formula & space group & case & functional & remark & result \\
\hline
BaCu2Bi4 & Cmmm & +0.8% biaxial strain in the (010) plane & r²SCAN+D3(BJ) & - & longest distance from Cu to its first shell of neighbours 2.548 Å; strain normal to the (010) plane -0.749 % \\
RuNiCu & Imm2, #44 & +2.4% uniaxial strain along [010] & r2SCAN & - & longest distance from Cu to its first shell of neighbours 2.602 Å; mean transverse strain -0.924 % \\
thortveitite-type copper(II) pyroarsenate & - & +0.8% uniaxial strain along [001] & r2SCAN & - & longest distance from Cu to its first shell of neighbours 1.981 Å; mean transverse strain -0.242 % \\
C10H12Br2CuN4O2 & P-1 & at 2 GPa & r²SCAN+D3(BJ) & - & longest distance from Cu to its first shell of neighbours 2.003 Å; change in volume -9.983 % \\
CuPtNi2Al2 & Amm2 & - & r2SCAN & - & longest distance from Cu to its first shell of neighbours 2.658 Å \\
Pt3AgCu4 & Pmm2 & - & r2SCAN & - & longest distance from Cu to its first shell of neighbours 2.817 Å \\
Ag$_{4}$CuNiSn$_{2}$ & Pm, #6 & -0.5% uniaxial strain along [100] & r2SCAN & - & longest distance from Cu to its first shell of neighbours 3.221 Å \\
Pd$_{5}$Cu & Cmmm, #65 & -0.75% biaxial strain in the (001) plane & r2SCAN & - & longest distance from Cu to its first shell of neighbours 2.734 Å; strain normal to the (001) plane 1.108 % \\
CoCu$_{4}$Al$_{7}$ & Cmm2, #35 & at 8 GPa & r2SCAN & - & longest distance from Cu to its first shell of neighbours 2.556 Å; change in volume -5.562 % \\
PtCu & C2, #5 & -2.4% biaxial strain in the (100) plane & r2SCAN & - & longest distance from Cu to its first shell of neighbours 2.752 Å; strain normal to the (100) plane 2.179 % \\
Sr$_{2}$CuF$_{6}$ & Cmce, #64 & +1% uniaxial strain along [100] & r2SCAN & - & longest distance from Cu to its first shell of neighbours 1.896 Å; mean transverse strain -0.343 % \\
Cu$_{3}$Ag$_{2}$Sn & Amm2, #38 & +1.2% uniaxial strain along [100] & r2SCAN & - & longest distance from Cu to its first shell of neighbours 2.998 Å; mean transverse strain -0.499 % \\
AgCuF$_{6}$ & P312, #149 & +3.6% shear strain between [1-100] and [0001] & r2SCAN & doubtful: two programs disagree under PBEsol & longest distance from Cu to its first shell of neighbours 1.891 Å \\
CuSn$_{2}$Sb$_{3}$ & Cm, #8 & +0.5% biaxial strain in the (001) plane & r2SCAN & - & longest distance from Cu to its first shell of neighbours 2.571 Å; strain normal to the (001) plane -0.307 % \\
V$_{2}$Cu$_{3}$Ni$_{3}$ & Pmmm, #47 & +2.4% uniaxial strain along [010] & PBEsol & - & longest distance from Cu to its first shell of neighbours 2.651 Å; mean transverse strain -0.974 % \\
RuAgCu$_{2}$ & P2/m, #10 & +3.6% biaxial strain in the (001) plane & r2SCAN & - & longest distance from Cu to its first shell of neighbours 2.770 Å; strain normal to the (001) plane -2.665 % \\
TiNiCu$_{4}$Al$_{2}$ & Pmmm, #47 & - & r2SCAN & - & longest distance from Cu to its first shell of neighbours 2.781 Å \\
Pd5AuCu8 & Amm2 & at 5 GPa & r2SCAN & - & longest distance from Cu to its first shell of neighbours 2.831 Å; change in volume -2.694 % \\
Cu$_{2}$HgSiO$_{4}$ & Pmn2$_{1}$, #31 & -1.5% uniaxial strain along [010] & r2SCAN & - & longest distance from Cu to its first shell of neighbours 2.188 Å; mean transverse strain 0.420 % \\
CZGSe & Pmn2$_{1}$, #31 & +1.6% biaxial strain in the (100) plane & r2SCAN & - & longest distance from Cu to its first shell of neighbours 2.442 Å; strain normal to the (100) plane -1.269 % \\
CuC2N3 & Cmcm & +2% uniaxial strain along [001] & HSE06+D3 & - & longest distance from Cu to its first shell of neighbours 1.811 Å \\
Ti$_{2}$CuAl & P2$_{1}$/m, #11 & +1.2% uniaxial strain along [100] & r2SCAN & - & longest distance from Cu to its first shell of neighbours 3.078 Å; mean transverse strain -0.359 % \\
Ca$_{2}$Au$_{2}$Cu$_{3}$ & C2/m, #12 & -1.2% uniaxial strain along [001] & r2SCAN & - & longest distance from Cu to its first shell of neighbours 3.217 Å; mean transverse strain 0.397 % \\
CrCu$_{3}$ & Pmmn, #59 & +2% biaxial strain in the (001) plane & PBEsol & - & longest distance from Cu to its first shell of neighbours 2.700 Å; strain normal to the (001) plane -1.750 % \\
CuHg2AlSe4 & Cm & +2% uniaxial strain along [001] & r2SCAN & doubtful & longest distance from Cu to its first shell of neighbours 2.898 Å \\
V$_{4}$CuNi$_{3}$ & Fmm2, #42 & +0.75% biaxial strain in the (001) plane & r2SCAN & - & longest distance from Cu to its first shell of neighbours 2.646 Å; strain normal to the (001) plane -0.616 % \\
La3Cu & Pnma & +1.5% biaxial strain in the (001) plane & r2SCAN & - & longest distance from Cu to its first shell of neighbours 3.092 Å; strain normal to the (001) plane -1.422 % \\
Ag$_{2}$CuIn$_{2}$ & C2/m, #12 & -1.5% biaxial strain in the (010) plane & r2SCAN & - & longest distance from Cu to its first shell of neighbours 2.707 Å; strain normal to the (010) plane 1.288 % \\
Co3Ag2Cu2 & Cm & at 10 GPa & PBEsol & - & longest distance from Cu to its first shell of neighbours 3.383 Å; change in volume -5.407 % \\
CuNb$_{13}$O$_{33}$ & C2/m, #12 & +4.5% biaxial strain in the (100) plane & HSE06 & - & longest distance from Cu to its first shell of neighbours 1.821 Å; strain normal to the (100) plane -3.270 % \\
MoCu2B4 & Immm & - & r2SCAN & - & longest distance from Cu to its first shell of neighbours 2.320 Å \\
MnCu$_{3}$Fe$_{6}$Al$_{6}$ & C2, #5 & +0.5% biaxial strain in the (010) plane & PBEsol & - & longest distance from Cu to its first shell of neighbours 3.020 Å; strain normal to the (010) plane -0.189 % \\